Calculated properties

At the PBEsol+DMFT level, Pt3Ni4 (Imm2, orthorhombic) shows a maximum PM-phase persistent d-shell moment of 0.380 Bohr magnetons, a largest instantaneous d-electron local moment of 1.060 Bohr magnetons and a quasi-particle mass in units of the bare band mass of 1.829.
At the PBEsol level, Y8AsP3Sb4 (I4/mmm, tetragonal) shows a volume of 25.6 A^3/atom.
According to HSE06, InAuSc2 (P4/mmm, tetragonal) (remark: doubtful) has a Hill-averaged shear modulus GH of 32.90 GPa, a ν (Hill average) of 0.331, a longitudinal sound velocity vl (polycrystalline) of 4.056 km s⁻¹, a polycrystalline shear wave velocity of 2.040 km s⁻¹ and a θD from elastic constants of 246.5 K.
In experiments on LiAlO2 (phase not stated), the formation enthalpy is -284.5 kcal/mol. At the PBEsol level, lithium aluminate (Aem2, orthorhombic) shows a ΔHf of -2.69 eV atom⁻¹.